{"formula": "Y₃MnAu₅", "sg": "R-3, No. 148", "case": "Ga_Au (8-fold site), 1 out of 20", "xc": "GGA-PBEsol", "DOS within ~0.4 eV of EF [states/eV per atom]": 0.612, "spin polarization near the Fermi level [%]": -10.61, "net spin magnetic moment per cell [μ_B]": 15.74, "largest on-site spin moment [μ_B]": 3.919}
{"formula": "YTlSeTe", "sg": "R3m, No. 160", "case": "neutral V_Y, 28-atom supercell", "xc": "GAM", "calculated widest gap in the density of states around EF [eV]": 1.161, "calculated E_gap (HOMO-LUMO) [eV]": 0.000}
{"formula": "C15 NbCr₂", "xc": "vdW-DF-cx", "DOS within ~0.4 eV of EF [states/eV per atom]": 1.131}
{"formula": "Ca3Ag2", "sg": "P4/mbm", "case": "(100) surface, 12.0 Å film", "xc": "r2SCAN+SOC", "work function φ [eV]": 2.92}
{"formula": "CsCl-type RhIn", "case": "Ta_Rh, 12.5% Ta doping", "xc": "r²SCAN", "a [Å]": 3.231, "mean dopant–neighbour distance over the 8 closest atoms [Å]": 2.845, "relative change in volume per atom [%]": 2.498}
{"formula": "La₂STe₂", "sg": "Cmc2₁, No. 36", "case": "Bi_Te (10-fold site), 1 out of 12", "xc": "r2SCAN+D3(BJ)-ATM", "remark": "doubtful: it includes the strain energy of another functional's geometry", "substitutional energy [eV]": 2.34}
{"formula": "Zn₂PSb₂As", "sg": "Cc, No. 9", "xc": "SG4", "remark": "doubtful: it includes the strain energy of another functional's geometry", "enthalpy of formation [eV per atom]": 0.10}
{"formula": "Gd₂BiO₂", "sg": "I4/mmm, No. 139", "case": "Ce_Gd, 25% Ce doping", "xc": "GGA-PBEsol", "a [Å]": 3.901, "unit cell dimension c [Å]": 13.12, "mean dopant–neighbour distance over the 4 closest atoms [Å]": 2.260, "relative change in volume per atom [%]": -1.267}
{"formula": "Hf₄NiSi(101) slab", "sg": "P4/mcc, No. 124", "case": "8.0 Å slab", "xc": "HSE", "work function φ [eV]": 3.56}
{"formula": "Sr₂Cu₃O₅", "sg": "Cmmm, No. 65", "xc": "HISS", "remark": "doubtful: it relaxed to a cell whose proportions differ from the given one's by over 8%", "DOS within ~0.4 eV of EF [states/eV per atom]": 0.110}
{"formula": "Ba₂SrLa₄O₉", "sg": "R3, No. 146", "xc": "r²SCAN", "enthalpy of formation [eV per atom]": -3.37}
{"formula": "TiCrAs", "sg": "P-62m", "case": "neutral As-on-Ti antisite, 27-atom cell, from the pure elements", "xc": "GGA-PBEsol", "formation energy [eV]": 3.17}